Computed values

When RuPt2Al4 (space group R-3m) is calculated with PBEsol, the B0 is 177 GPa.